Simulation summary

formula & symmetry & theory & result \\
\hline
Tl2OsF6 & P-3m1 & r²SCAN shifted to the HSE06 gap & computed onset energy in excess of the band gap E$_g$ 1.49 eV; direct optical absorption onset E$_{onset}$ at 10 μm⁻¹ 5.41 eV; α$_{direct}$ at λ = 589 nm 0.00 per μm; ideal solar cell efficiency for a 0.5 μm thick absorber with direct absorption only 1.8 % \\
RbCe(SO$_4$)$_2$·H$_2$O & P2$_1$/c & r²SCAN+U & local magnetic moment on Ce 0.95 μB \\
Zr$_3$PSe$_3$ & P2$_1$/m & r2SCAN & Drude plasma frequency 2.99 eV; v$_F$,rms 4.61 ×10⁵ m/s; λ × ρ$_0$ 27.4 ×10⁻¹⁶ Ω m²; lowest free-carrier plasma energy 1.20 eV; ħω_p (max) 4.02 eV; resistivity × MFP along the best axis 17.3 ×10⁻¹⁶ Ω m² \\
C$_{13}$H$_{14}$N$_2$O$_3$ & P$\bar{1}$ & r²SCAN+rVV10 & formation enthalpy -0.2 eV/atom \\
MoZnAl2 & I4/mmm & r2SCAN & average Bader volume of Mo 23.3 Å³; average Bader volume of Zn 14.2 Å³; average Bader volume of Al 10.5 Å³ \\
Sr$_{11}$P$_{10}$ & Immm & r²SCAN with spin–orbit coupling & spin splitting of the valence band 0.00 meV; spin-splitting parameter α of the valence band 0.00 eV Å; conduction-band spin splitting 0.00 meV; spin-splitting parameter α of the conduction band 0.00 eV Å \\
SrCuH$_2$F$_8$ & P$\bar{1}$ & HSE06 & maximum absolute site-projected moment within Cu spheres 0.58 μB; maximum absolute site-projected moment within F spheres 0.16 μB \\
Ag$_2$HgGeSeS$_3$ & Cm & r2SCAN & modulus of rigidity (G) 15.4 GPa; E-modulus 42.0 GPa; Poisson's ratio 0.37; crystal density 5.77 g/cm³; bulk modulus of elasticity 52.2 GPa; A$_U$ 0.84 \\
ScAlGe & Cmcm & r2SCAN & DOS(E$_F$) 0.31 per eV per atom \\
Na$_2$CuMgF$_6$ & P2$_1$/c & r2SCAN & local magnetic moment on Cu 0.79 μB \\
CaZnPb & P6$_3$mc & HSE06 & computed band gap including spin-orbit coupling 0.00 eV \\
Nb$_3$TeICl$_6$ & P3m1 & r²SCAN+rVV10 shifted to the HSE06 gap & long-wavelength index of refraction 2.58; electronic dielectric constant 6.65; refractive index at 589 nm 2.52; long-wavelength birefringence 0.255; optical birefringence at 589 nm 0.408; direct optical absorption onset E$_{onset}$ at 1 μm⁻¹ 1.57 eV \\